Crystal	Symmetry	Method	Remark	Result
trigonal CdLiAgO2	P3m1, trigonal	WC	doubtful: it includes the strain energy of another functional's geometry	ΔEf -0.81 eV/atom
SrCuO6I	P312	MGGAC	-	highest spin moment of any atom 0.003 μ_B
HfZrN2	I41/amd	SOGGA	-	computed energy band gap 0.00 eV
trigonal Ba2H3I	P-3m1, trigonal	PBEsol	-	mean atomic volume 22.4 A^3/atom